PBE+U predicts that Cu3Co3WO8 in R-3m has a calculated Eg sampled on the k-grid (possibly larger than the full-zone gap, set to 0 when less than 0.1 eV) of 0.00 eV. PBE+U gives Rb2Sb2Fe2O7 in P-3m1, no. 164 a calculated Eg sampled on the k-grid (possibly larger than the full-zone gap, set to 0 when less than 0.1 eV) of 3.37 eV. r²SCAN gives Cs2CrV4O13 in Cm, no. 8 a calculated Eg sampled on the k-grid (possibly larger than the full-zone gap, set to 0 when less than 0.1 eV) of 0.49 eV. GGA-PBE gives Mg2HoCoCu8 in P6_3/mmc, no. 194 (remark: 4f levels left out) a calculated Eg sampled on the k-grid (possibly larger than the full-zone gap, set to 0 when less than 0.1 eV) of 0.00 eV. r²SCAN predicts that Ag2CrSnO5 in P1 has a calculated Eg sampled on the k-grid (possibly larger than the full-zone gap, set to 0 when less than 0.1 eV) of 0.12 eV. GGA-PBE predicts that Ho2Co5B4 in C2/m, no. 12 (remark: 4f levels left out) has a calculated Eg sampled on the k-grid (possibly larger than the full-zone gap, set to 0 when less than 0.1 eV) of 0.00 eV. GGA-PBE gives Ho4Ni2InGe4 in C2/m, no. 12 (remark: 4f levels left out) a calculated Eg sampled on the k-grid (possibly larger than the full-zone gap, set to 0 when less than 0.1 eV) of 0.00 eV. PBE+U gives Li3Ni4ZnO8 in R-3m, no. 166 a calculated Eg sampled on the k-grid (possibly larger than the full-zone gap, set to 0 when less than 0.1 eV) of 0.00 eV. PBE+U gives YFeF6 in P4_2/m, no. 84 a calculated Eg sampled on the k-grid (possibly larger than the full-zone gap, set to 0 when less than 0.1 eV) of 3.68 eV. GGA-PBE predicts that E-phase TiNiSi has a calculated Eg sampled on the k-grid (possibly larger than the full-zone gap, set to 0 when less than 0.1 eV) of 0.00 eV. GGA-PBE predicts that Ti3Ni2Ga6 in Pmmn, no. 59 has a calculated Eg sampled on the k-grid (possibly larger than the full-zone gap, set to 0 when less than 0.1 eV) of 0.00 eV. r²SCAN gives NaNiMo2O8 in P2/c a calculated Eg sampled on the k-grid (possibly larger than the full-zone gap, set to 0 when less than 0.1 eV) of 0.00 eV.